Calculated properties

[optB88-vdW//rev-vdW-DF2] reaction cyclo[CH(SiCl3)CHCHCHCH]* → cyclo[CH(SiCl2)CHCHCHCH]* + Cl* on Si-terminated C49-TiSi2(021) (axes a < c < b) (remark: the same calculation in rev-vdW-DF2 missed its lab check; DFT didn't follow the whole path): reaction barrier measured from the adsorbed reactant = 0.82 eV, transition-state energy relative to the gas-phase reactant = -0.44 eV
[optB88-vdW//rev-vdW-DF2] reaction Al(CH3CH(CH3)O)(N(CH3)2)2* → Al(N(CH3)2)2* + CH3CH(CH3)O* on Al-terminated γ-TiAl(110) (remark: the same calculation in rev-vdW-DF2 missed its lab check): reaction barrier measured from the adsorbed reactant = 0.75 eV, transition-state energy relative to the gas-phase reactant = -2.43 eV